{"compound": "C-type scandium sesquioxide", "system": "Gd substituting for Sc (GdSc), 24d site, 6-fold O coordination, mean distance 2.12 Å", "method": "HSE06", "d_min(Gd–O), q = 0 [Å]": 2.21, "Gd displacement from the ideal lattice site, charge state 0 [Å]": 0.04}